| formula | space group | system | functional | E_vac − E_F [eV] |
|---|---|---|---|---|
| YCu2Ge2 | I4/mmm | (103) facet | r2SCAN+rVV10 | 4.20 |
| Nb2Te2Se | C2/m | (100) facet | DFT-LDA | 4.62 |
| CaCo2Ge2 | I4/mmm | (001) facet | r²SCAN | 2.05 |
| Sc3Se2S2 | C2/m | (31-1) surface | r2SCAN+rVV10 | 3.69 |
| Ba2CaGe2N2 | P21/m | (110) facet | r²SCAN | 1.90 |
| Cu3GaTe4 | Pmn21 | (210) facet | r2SCAN+rVV10 | 5.34 |
| LiMg2Ag2 | Cmcm | (041) facet | r²SCAN | 3.29 |
| SrNi3Ge2 | P63/mmc | (10-12) facet, no spin | r²SCAN | 3.80 |
| Y2Ir3Si | R-3m | (0001) facet | r²SCAN | 2.69 |
| Sc2Hf3Ge4 | P21/c | (001) facet | r²SCAN | 3.62 |
| Au6Cd8Al | R-3 | (2-1-16) facet | r²SCAN | 4.27 |
| Sc3MgIn | Cmcm | (151) facet | r²SCAN | 3.82 |
| Ag5Al3 | C2/m | (100) facet | r²SCAN | 4.26 |
| Ca5Ag2Bi | I4/mcm | (001) facet | r²SCAN | 3.46 |
| BaSr2Ga4 | Immm | (001) facet | r²SCAN | 2.50 |
| TiMoN2 | P63/mmc | (10-13) facet | r²SCAN | 3.60 |
| Ta2Ru | I4/mmm | (116) facet | GGA-PBEsol | 4.13 |
| Hf2CuSi4 | Cmcm | (170) facet | r2SCAN+rVV10 | 4.47 |
| V8Ni | I4/mmm | (301) facet, no spin | r²SCAN | 4.70 |
| Sc2Rh3Ge5 | C2/c | (20-1) surface | r²SCAN | 4.42 |
| Hf2ZnN | P63/mmc | (10-10) surface | r²SCAN | 3.53 |
| YMoN2 | Pnma | (012) facet | r²SCAN | 3.66 |
| Fe5B3 | I4/mcm | (102) surface | r²SCAN | 4.71 |
| Ta2Ga | I4/mcm | (111) surface | r²SCAN | 4.27 |